DFT results

Compound  Space group  Theory  Result
AlPt5Nb  P4/mmm, #123  r²SCAN  imaginary part of the interband dielectric function at 3 eV 27; imaginary part of the interband dielectric function at 5 eV 7.9
Au6Zn8Sn  R-3  r²SCAN  imaginary part of the interband dielectric function at 3 eV 12; imaginary part of the interband dielectric function at 5 eV 3.8
Nb2RhZn  P4/mmm  r²SCAN  imaginary part of the interband dielectric function at 3 eV 14; imaginary part of the interband dielectric function at 5 eV 9.1
BaLa2Ag2In2  R-3m  r²SCAN  imaginary part of the interband dielectric function at 0.5 eV 36; imaginary part of the interband dielectric function at 0.75 eV 25; imaginary part of the interband dielectric function at 1 eV 22; imaginary part of the interband dielectric function at 1.25 eV 20; imaginary part of the interband dielectric function at 1.5 eV 24; imaginary part of the interband dielectric function at 2 eV 18
In2AgZr2  C2/m, #12  r²SCAN  imaginary part of the interband dielectric function at 3 eV 17; imaginary part of the interband dielectric function at 5 eV 8.9
Cu8Sc3Ca  P3m1, #156  r²SCAN  imaginary part of the interband dielectric function at 0.5 eV 108; imaginary part of the interband dielectric function at 0.75 eV 56; imaginary part of the interband dielectric function at 1 eV 33; imaginary part of the interband dielectric function at 1.25 eV 28; imaginary part of the interband dielectric function at 1.5 eV 20; imaginary part of the interband dielectric function at 2 eV 12
Au3Ni  P4/mmm, #123  r²SCAN  imaginary part of the interband dielectric function at 0.5 eV 165; imaginary part of the interband dielectric function at 0.75 eV 113; imaginary part of the interband dielectric function at 1 eV 62; imaginary part of the interband dielectric function at 1.25 eV 34; imaginary part of the interband dielectric function at 1.5 eV 23; imaginary part of the interband dielectric function at 2 eV 16
Pt2Pd4La2Si  I4/mmm, #139  r²SCAN  imaginary part of the interband dielectric function at 3 eV 14; imaginary part of the interband dielectric function at 5 eV 7.3
SrBeAs2  Fmm2  r²SCAN  imaginary part of the interband dielectric function at 0.5 eV 27; imaginary part of the interband dielectric function at 0.75 eV 27; imaginary part of the interband dielectric function at 1 eV 21; imaginary part of the interband dielectric function at 1.25 eV 7.4; imaginary part of the interband dielectric function at 1.5 eV 4.0; imaginary part of the interband dielectric function at 2 eV 5.2
mohite (dicopper tin trisulfide)  -  r²SCAN  imaginary part of the interband dielectric function at 3 eV 5.6; imaginary part of the interband dielectric function at 5 eV 7.7
LaSbSe  Imm2, #44  r2SCAN+rVV10  imaginary part of the interband dielectric function at 0.5 eV 90; imaginary part of the interband dielectric function at 0.75 eV 11; imaginary part of the interband dielectric function at 1 eV 8.7; imaginary part of the interband dielectric function at 1.25 eV 12; imaginary part of the interband dielectric function at 1.5 eV 6.2; imaginary part of the interband dielectric function at 2 eV 3.8
Ta2Nb5W5  C2/m  r²SCAN  imaginary part of the interband dielectric function at 0.5 eV 85; imaginary part of the interband dielectric function at 0.75 eV 40; imaginary part of the interband dielectric function at 1 eV 28; imaginary part of the interband dielectric function at 1.25 eV 22; imaginary part of the interband dielectric function at 1.5 eV 21; imaginary part of the interband dielectric function at 2 eV 22
InAg5Y6  Cmmm, #65  r²SCAN  imaginary part of the interband dielectric function at 3 eV 7.3; imaginary part of the interband dielectric function at 5 eV 4.4
InAuRh2Sc4  R-3m, #166  r²SCAN  imaginary part of the interband dielectric function at 0.5 eV 70; imaginary part of the interband dielectric function at 0.75 eV 31; imaginary part of the interband dielectric function at 1 eV 14; imaginary part of the interband dielectric function at 1.25 eV 8.8; imaginary part of the interband dielectric function at 1.5 eV 7.2; imaginary part of the interband dielectric function at 2 eV 6.2
ordered BaZn2Ga1.5Al0.5  P-4m2, #115  r²SCAN  imaginary part of the interband dielectric function at 0.5 eV 33; imaginary part of the interband dielectric function at 0.75 eV 22; imaginary part of the interband dielectric function at 1 eV 22; imaginary part of the interband dielectric function at 1.25 eV 21; imaginary part of the interband dielectric function at 1.5 eV 20; imaginary part of the interband dielectric function at 2 eV 18
CaIrO3 (calcium iridate)  R-3c, #167  r²SCAN  imaginary part of the interband dielectric function at 0.5 eV 22; imaginary part of the interband dielectric function at 0.75 eV 6.7; imaginary part of the interband dielectric function at 1 eV 2.6; imaginary part of the interband dielectric function at 1.25 eV 1.0; imaginary part of the interband dielectric function at 1.5 eV 0.52; imaginary part of the interband dielectric function at 2 eV 2.7
Mg2Sc4Y  Cmmm, #65  r²SCAN  imaginary part of the interband dielectric function at 3 eV 8.8; imaginary part of the interband dielectric function at 5 eV 5.4
Al2AuTi2  P4/mbm, #127  r²SCAN  imaginary part of the interband dielectric function at 3 eV 13; imaginary part of the interband dielectric function at 5 eV 11
Zn2Ag7Ba2  C2/m, #12  r²SCAN  imaginary part of the interband dielectric function at 0.5 eV 104; imaginary part of the interband dielectric function at 0.75 eV 63; imaginary part of the interband dielectric function at 1 eV 34; imaginary part of the interband dielectric function at 1.25 eV 23; imaginary part of the interband dielectric function at 1.5 eV 15; imaginary part of the interband dielectric function at 2 eV 7.2
Th2BiN2  I4/mmm, #139  r²SCAN  imaginary part of the interband dielectric function at 3 eV 5.5; imaginary part of the interband dielectric function at 5 eV 8.2
Hf3PdZn2  P4mm  r²SCAN  imaginary part of the interband dielectric function at 3 eV 17; imaginary part of the interband dielectric function at 5 eV 8.2
Ga9Ni13  C2/m, #12  r²SCAN  imaginary part of the interband dielectric function at 3 eV 8.1; imaginary part of the interband dielectric function at 5 eV 11
V3Ge  P4/mmm, #123  r²SCAN  imaginary part of the interband dielectric function at 0.5 eV 47; imaginary part of the interband dielectric function at 0.75 eV 54; imaginary part of the interband dielectric function at 1 eV 44; imaginary part of the interband dielectric function at 1.25 eV 35; imaginary part of the interband dielectric function at 1.5 eV 31; imaginary part of the interband dielectric function at 2 eV 31
In3Fe2Zr3  P-62m, #189  r²SCAN  imaginary part of the interband dielectric function at 3 eV 17; imaginary part of the interband dielectric function at 5 eV 9.1
SnZn3Pt4La2  P-4m2, #115  r²SCAN  imaginary part of the interband dielectric function at 0.5 eV 91; imaginary part of the interband dielectric function at 0.75 eV 59; imaginary part of the interband dielectric function at 1 eV 48; imaginary part of the interband dielectric function at 1.25 eV 28; imaginary part of the interband dielectric function at 1.5 eV 19; imaginary part of the interband dielectric function at 2 eV 13
ordered Y2BiTe0.5Se0.5  P2/m, #10  r2SCAN+rVV10  imaginary part of the interband dielectric function at 3 eV 10; imaginary part of the interband dielectric function at 5 eV 8.9
HfRh2IrB  P4/mmm  r²SCAN  imaginary part of the interband dielectric function at 0.5 eV 16; imaginary part of the interband dielectric function at 0.75 eV 26; imaginary part of the interband dielectric function at 1 eV 31; imaginary part of the interband dielectric function at 1.25 eV 40; imaginary part of the interband dielectric function at 1.5 eV 25; imaginary part of the interband dielectric function at 2 eV 13
La6RuAg5  Cmmm  r²SCAN  imaginary part of the interband dielectric function at 3 eV 10; imaginary part of the interband dielectric function at 5 eV 5.9
Ba6Ag5Ge  Immm  r²SCAN  imaginary part of the interband dielectric function at 3 eV 8.9; imaginary part of the interband dielectric function at 5 eV 5.0
SrPd4Ga2  P42/mnm  r²SCAN  imaginary part of the interband dielectric function at 3 eV 9.3; imaginary part of the interband dielectric function at 5 eV 4.1
Ni5Tb2C3  P4/mbm, #127  r²SCAN  imaginary part of the interband dielectric function at 3 eV 10; imaginary part of the interband dielectric function at 5 eV 7.1
BiGaPt2  P21/m, #11  r²SCAN  imaginary part of the interband dielectric function at 0.5 eV 75; imaginary part of the interband dielectric function at 0.75 eV 48; imaginary part of the interband dielectric function at 1 eV 40; imaginary part of the interband dielectric function at 1.25 eV 39; imaginary part of the interband dielectric function at 1.5 eV 32; imaginary part of the interband dielectric function at 2 eV 17